Computed values

| Crystal | Method | Remark | Result |
|---|---|---|---|
| HfO2(010) (Pbca)/polar orthorhombic ZrO2(100) stack | r²SCAN+rVV10 | - | work of separation 3.61 J/m²; shortest distance across 2.03 Å; interface dipole -0.135 eV |
| Rh(111)/polar orthorhombic hafnia-structured HfO2(100) interface | r²SCAN+rVV10 | this method failed a lab check: a work of adhesion's change between two substrates | work of separation 1.62 J/m²; work of adhesion (at most twice the metal's surface energy) 1.62 J/m²; contact angle 113 degrees |
| Sn(101)/Ru2Si(010) stack | r²SCAN+rVV10 | - | work of separation 2.60 J/m²; shortest distance across 2.59 Å; contact potential -0.562 eV |
| Fm-3m Ag(111) on I4/mmm Sr4As2O(101), fit 3 | r²SCAN+rVV10 | this method failed a lab check: work of separation | work of separation 1.09 J/m² |
| NdOBr(001)/Ge(100) stack | r²SCAN+rVV10 | - | work of separation 0.329 J/m²; shortest distance across 3.61 Å; interface dipole 0.542 eV |
| Fm-3m LaS(100) on Ia-3 Ho2O3(110) | r²SCAN+rVV10 | this method failed a lab check: work of separation | work of separation 0.977 J/m² |
| CdZnTe2(100) [zincblende (110)]/LaGaO3(001) stack | r²SCAN+rVV10 | - | work of separation 0.740 J/m²; shortest distance across 1.95 Å; interface dipole 0.607 eV |
| HfSiO4(100)/ZnTe(110) stack | r²SCAN+rVV10 | - | work of separation 0.740 J/m²; shortest distance across 2.04 Å; interface dipole -0.139 eV |